Simulation summary

| Crystal | Symmetry | Theory | Formation energy per atom [eV atom⁻¹] |
|---|---|---|---|
| tetragonal HfAu₂ | I4/mmm | LDA | -0.6 |